First-principles data

Compound, Theory, Remark, Result
a single Cu adatom on Al(100), transition-state theory on r2SCAN+rVV10, this method missed its lab check on barriers, single-path hopping rate in the most favorable direction at 25 °C 4.9e-07 s⁻¹; single-path hopping rate in the most favorable direction at 100 °C 0.0032 s⁻¹; single-path hopping rate in the most favorable direction at 250 °C 72 s⁻¹; single-path hopping rate in the most favorable direction at 400 °C 19000 s⁻¹
isolated Co adatom on Cu(100) with 25% Mn in the top layer, transition-state theory on RPBE with PBEsol's prefactor, not checked against measurements; the added element's arrangement is assumed, single-path hopping rate in the most favorable direction at 25 °C 160 s⁻¹; single-path hopping rate in the most favorable direction at 100 °C 20000 s⁻¹; single-path hopping rate in the most favorable direction at 250 °C 5e+06 s⁻¹; single-path hopping rate in the most favorable direction at 400 °C 1.1e+08 s⁻¹
single Ru adatom on a single pseudomorphic layer of Nb on Mo(110), transition-state theory on r2SCAN+rVV10, not checked against measurements; the added element's arrangement is assumed, single-path hopping rate in the most favorable direction at 25 °C 270 s⁻¹; single-path hopping rate in the most favorable direction at 100 °C 26000 s⁻¹; single-path hopping rate in the most favorable direction at 250 °C 4.7e+06 s⁻¹; single-path hopping rate in the most favorable direction at 400 °C 8.3e+07 s⁻¹
isolated Cu adatom on W(110) with 25% Zr in the top layer, transition-state theory on RPBE with r2SCAN+rVV10's prefactor, not checked against measurements; the added element's arrangement is assumed, single-path hopping rate in the most favorable direction at 25 °C 54 s⁻¹; single-path hopping rate in the most favorable direction at 100 °C 8100 s⁻¹; single-path hopping rate in the most favorable direction at 250 °C 2.4e+06 s⁻¹; single-path hopping rate in the most favorable direction at 400 °C 5.7e+07 s⁻¹
Ag adatom on bare GaN(10-10), transition-state theory on PBEsol with r2SCAN+rVV10's prefactor, the same calculation in r2SCAN+rVV10 missed its lab check on barriers, single-path hopping rate in the most favorable direction at 25 °C 8.2e+06 s⁻¹; single-path hopping rate in the most favorable direction at 100 °C 1e+08 s⁻¹; single-path hopping rate in the most favorable direction at 250 °C 1.8e+09 s⁻¹; single-path hopping rate in the most favorable direction at 400 °C 9e+09 s⁻¹
isolated Ru adatom on Ta(110) with 25% Al in the top layer, transition-state theory on r2SCAN+rVV10, not checked against measurements; the added element's arrangement is assumed, single-path hopping rate in the most favorable direction at 25 °C 7e-08 s⁻¹; single-path hopping rate in the most favorable direction at 100 °C 0.00063 s⁻¹; single-path hopping rate in the most favorable direction at 250 °C 21 s⁻¹; single-path hopping rate in the most favorable direction at 400 °C 6500 s⁻¹
"Mn/θ-TaN(0001) (single adatom, clean Ta-terminated surface)", transition-state theory on r2SCAN+rVV10 with rev-vdW-DF2's prefactor, this method missed its lab check on barriers; the program warned about an electronic state; the slab's magnetism may be an artefact, single-path hopping rate in the most favorable direction at 25 °C 4.8e+09 s⁻¹; single-path hopping rate in the most favorable direction at 100 °C 1.3e+10 s⁻¹
isolated Mo adatom on Co(0001) with 25% Ni in the top layer, transition-state theory on RPBE, not checked against measurements; functionals disagree on its spin; the added element's arrangement is assumed, single-path hopping rate in the most favorable direction at 25 °C 2700 s⁻¹; single-path hopping rate in the most favorable direction at 100 °C 170000 s⁻¹; single-path hopping rate in the most favorable direction at 250 °C 2e+07 s⁻¹; single-path hopping rate in the most favorable direction at 400 °C 2.8e+08 s⁻¹
individual copper adatom on the surface of monolayer 1T-PtSe2, transition-state theory on PBEsol with r2SCAN+rVV10's prefactor, "the same calculation in r2SCAN+rVV10 missed its lab check on barriers; only a scale, as the barrier is under 3 kT", single-path hopping rate in the most favorable direction at 400 °C 1.2e+11 s⁻¹
single Cu atom adsorbed on the pristine β-Si3N4(0001) surface, transition-state theory on rev-vdW-DF2 with r2SCAN+rVV10's prefactor, "the same calculation in r2SCAN+rVV10 missed its lab check on barriers; the surface is metastable, as it has a lower form", single-path hopping rate in the most favorable direction at 25 °C 1400 s⁻¹; single-path hopping rate in the most favorable direction at 100 °C 110000 s⁻¹; single-path hopping rate in the most favorable direction at 250 °C 1.5e+07 s⁻¹; single-path hopping rate in the most favorable direction at 400 °C 2.2e+08 s⁻¹
single O adatom on the Ru(0001) surface, transition-state theory on RPBE with r2SCAN+rVV10's prefactor, the same calculation in r2SCAN+rVV10 missed its lab check on barriers, single-path hopping rate in the most favorable direction at 25 °C 250 s⁻¹; single-path hopping rate in the most favorable direction at 100 °C 33000 s⁻¹; single-path hopping rate in the most favorable direction at 250 °C 9.1e+06 s⁻¹; single-path hopping rate in the most favorable direction at 400 °C 2.1e+08 s⁻¹
lone Ru atom adsorbed on Rh(111) with both in-plane lattice constants expanded by 3%, transition-state theory on RPBE with PBEsol's prefactor, not checked against measurements; functionals disagree on its spin, single-path hopping rate in the most favorable direction at 25 °C 6e+06 s⁻¹; single-path hopping rate in the most favorable direction at 100 °C 9.2e+07 s⁻¹; single-path hopping rate in the most favorable direction at 250 °C 2e+09 s⁻¹; single-path hopping rate in the most favorable direction at 400 °C 1.1e+10 s⁻¹
single W adatom on monolayer h-BN, transition-state theory on r2SCAN+rVV10, "this method missed its lab check on barriers; the search for paths was incomplete; the prefactor is assumed, and may be tenfold off; only a scale, as the barrier is under 3 kT", single-path hopping rate in the most favorable direction at 25 °C 3.5e+12 s⁻¹; single-path hopping rate in the most favorable direction at 100 °C 4.9e+12 s⁻¹; single-path hopping rate in the most favorable direction at 250 °C 7.8e+12 s⁻¹; single-path hopping rate in the most favorable direction at 400 °C 1.1e+13 s⁻¹
lone Ru atom adsorbed on Ir(111) with both in-plane lattice constants expanded by 3%, transition-state theory on PBEsol with r2SCAN+rVV10's prefactor, not checked against measurements; functionals disagree on its spin, single-path hopping rate in the most favorable direction at 25 °C 24 s⁻¹; single-path hopping rate in the most favorable direction at 100 °C 4200 s⁻¹; single-path hopping rate in the most favorable direction at 250 °C 1.5e+06 s⁻¹; single-path hopping rate in the most favorable direction at 400 °C 4e+07 s⁻¹
isolated Pt adatom on single-layer MoS2, transition-state theory on HSE06//r2SCAN+rVV10 with r2SCAN+rVV10's prefactor, the same calculation in r2SCAN+rVV10 missed its lab check on barriers, single-path hopping rate in the most favorable direction at 25 °C 77 s⁻¹; single-path hopping rate in the most favorable direction at 100 °C 11000 s⁻¹; single-path hopping rate in the most favorable direction at 250 °C 3e+06 s⁻¹; single-path hopping rate in the most favorable direction at 400 °C 6.9e+07 s⁻¹
single Cl adatom on the Ag(111) surface, transition-state theory on RPBE with r2SCAN+rVV10's prefactor, "the same calculation in r2SCAN+rVV10 missed its lab check on barriers; only a scale, as the barrier is under 3 kT", single-path hopping rate in the most favorable direction at 25 °C 2.4e+11 s⁻¹; single-path hopping rate in the most favorable direction at 100 °C 3.6e+11 s⁻¹; single-path hopping rate in the most favorable direction at 250 °C 5.8e+11 s⁻¹; single-path hopping rate in the most favorable direction at 400 °C 7.6e+11 s⁻¹
P adatom on bare InP(110), transition-state theory on r2SCAN+rVV10, this method missed its lab check on barriers, single-path hopping rate in the most favorable direction at 25 °C 160 s⁻¹; single-path hopping rate in the most favorable direction at 100 °C 23000 s⁻¹; single-path hopping rate in the most favorable direction at 250 °C 6.6e+06 s⁻¹; single-path hopping rate in the most favorable direction at 400 °C 1.5e+08 s⁻¹
single chromium adatom on bare TiN(111) ending in Ti, transition-state theory on r2SCAN+rVV10 with rev-vdW-DF2's prefactor, "this method missed its lab check on barriers; the program warned about an electronic state; the slab's magnetism may be an artefact; only a scale, as the barrier is under 3 kT", single-path hopping rate in the most favorable direction at 250 °C 2.2e+11 s⁻¹; single-path hopping rate in the most favorable direction at 400 °C 3.6e+11 s⁻¹
single W adatom on the Pd(111) surface, transition-state theory on PBEsol, "the same calculation in r2SCAN+rVV10 missed its lab check on barriers; only a scale, as the barrier is under 3 kT", single-path hopping rate in the most favorable direction at 25 °C 2.3e+11 s⁻¹; single-path hopping rate in the most favorable direction at 100 °C 3.7e+11 s⁻¹; single-path hopping rate in the most favorable direction at 250 °C 6.3e+11 s⁻¹; single-path hopping rate in the most favorable direction at 400 °C 8.5e+11 s⁻¹
"single Si adatom on bare Si(100), with buckled dimers (p(2×2))", transition-state theory on HSE06//r2SCAN+rVV10 with r2SCAN+rVV10's prefactor, the same calculation in r2SCAN+rVV10 missed its lab check on barriers; probably depends on the cell's size, single-path hopping rate in the most favorable direction at 25 °C 0.73 s⁻¹; single-path hopping rate in the most favorable direction at 100 °C 290 s⁻¹; single-path hopping rate in the most favorable direction at 250 °C 270000 s⁻¹; single-path hopping rate in the most favorable direction at 400 °C 1.2e+07 s⁻¹
single Mo adatom on the Re(0001) surface, transition-state theory on r2SCAN+rVV10, this method missed its lab check on barriers, single-path hopping rate in the most favorable direction at 25 °C 1.6e+07 s⁻¹; single-path hopping rate in the most favorable direction at 100 °C 1.7e+08 s⁻¹; single-path hopping rate in the most favorable direction at 250 °C 2.7e+09 s⁻¹; single-path hopping rate in the most favorable direction at 400 °C 1.2e+10 s⁻¹
individual nickel adatom on the surface of monolayer 1T-HfS2, transition-state theory on HSE06//r2SCAN+rVV10 with r2SCAN+rVV10's prefactor, the same calculation in r2SCAN+rVV10 missed its lab check on barriers, single-path hopping rate in the most favorable direction at 25 °C 0.0015 s⁻¹; single-path hopping rate in the most favorable direction at 100 °C 1.9 s⁻¹; single-path hopping rate in the most favorable direction at 250 °C 6500 s⁻¹; single-path hopping rate in the most favorable direction at 400 °C 600000 s⁻¹
a single Co adatom on bare GaAs(110), transition-state theory on r2SCAN+rVV10, "this method missed its lab check on barriers; it lies within the top layers, so is no ordinary adatom; assumes that the spin changes freely along the path", single-path hopping rate in the most favorable direction at 25 °C 33000 s⁻¹; single-path hopping rate in the most favorable direction at 100 °C 1.3e+06 s⁻¹; single-path hopping rate in the most favorable direction at 250 °C 9.2e+07 s⁻¹; single-path hopping rate in the most favorable direction at 400 °C 9.6e+08 s⁻¹
lone manganese adatom on the graphene surface, transition-state theory on PBEsol, "the same calculation in r2SCAN+rVV10 missed its lab check on barriers; the prefactor is assumed, and may be tenfold off", single-path hopping rate in the most favorable direction at 25 °C 6e+10 s⁻¹; single-path hopping rate in the most favorable direction at 100 °C 1.9e+11 s⁻¹